First-principles data

- LaHfTa3O11 in C2: DFT-r2SCAN energy above hull 0.0 meV/atom, cohesive energy 7.50 eV/atom, density 8.08 g/cm³, formation energy with spin-orbit coupling -3.408 eV/atom
- Ti3NbIn2 in P-3m1: DFT-r2SCAN interband ε2 (0.5 eV) 46, interband ε2 (0.75 eV) 43, interband ε2 (1 eV) 30, interband ε2 (1.25 eV) 31, interband ε2 (1.5 eV) 31, interband ε2 (2 eV) 26